Compound & Space group & Functional & Result \\
\hline
Ba1 Pt2 Sb1 Sn1 & #129 & r2SCAN & V/N 24.1 Å³/atom \\
Sr2MgIn8 & P4/mmm & r2SCAN & orbital-resolved DOS at E$_{F}$ for Sr 4d (eV⁻¹ per Sr atom) 0.45; orbital-resolved DOS at E$_{F}$ for In 5s (eV⁻¹ per In atom) 0.11; orbital-resolved DOS at E$_{F}$ for In 5p (eV⁻¹ per In atom) 0.39 \\